rev-vdW-DF2 on r2SCAN+rVV10 geometries gives the reaction Si-H + NH3 → Si-NH2 + H2 of one molecule with one Si-H bond in a-SiCN:H with 39 at.% H (modeled as Si36N22C28H54) (cleavage of one typical 1.47 Å bond between the attacked Si (bonded to 1 H, 3 N) and H (bonded to 1 Si)) (remark: not checked against measurements; the glass is a bond-switching model) an energy of the unreacted molecule adjacent to the bond vs. the isolated molecule and guest-free glass of -0.45 eV. r2SCAN+rVV10 gives the reaction Si-O + H2 → Si-H + H-O of one molecule with one Si-O bond in organosilicate glass (SiCOH) with CH3/Si = 2/3 (Si27C18O45H54 model) (for one representative 1.64 Å Si–O bond, attacked Si coordinated by 3 O and 1 C, leaving O by 2 Si, Si–O–Si angle 138°) (remark: not checked against measurements; the glass is a bond-switching model) an energy of the unreacted molecule adjacent to the bond vs. the isolated molecule and guest-free glass of -0.06 eV.